We ran r²SCAN on 413 MAX phase AlTi4N3 and found that its calculated band gap is 0.0 eV. In the lab, it shows a band gap of 0 eV (a metal, no gap).
When CsAg3S2 (C2/m) is calculated with DD-RSH-CAM with spin-orbit coupling, the calculated band gap is 1.7 eV.